{"formula": "bare (100) face of TiN", "case": "surface Ti atom (bonded to 5 N, and to N of the adsorbate; 0.1 Å above the adsorbate-free surface's top heavy atom; one of 4 alike) beside the adsorbed product of the step Hf(NMe2)3* → Hf(NMe2)2* + NMe2* (earlier: Hf(NMe2)4 dissociates at its bond to NMe2), coverage = 0.86/nm2", "xc": "r2SCAN+rVV10", "remark": "the program warned about the relaxation's electronic state; the product may have lower forms", "distance from Ti to its nearest bonded N neighbour [Å]": 2.05, "largest bond length d(Ti–N) [Å]": 2.25, "d(Ti–N_ads) [Å]": 2.49}